Computed values

r²SCAN gives interstitial O atom in the vicinity of the a-ZrO2/a-Al2O3 interface (5.3 Å into the amorphous ZrO2 from interface 1, bonded to 3 Zr at charge +2, bonded to 3 Zr at charge -2) (remark: one site in one model; a metastable level in HSE06; its depth differs with its charge; the same calculation in HSE06 missed its lab check) a (0/-1) charge transition level above the VBM of amorphous ZrO2 of 1.50 eV.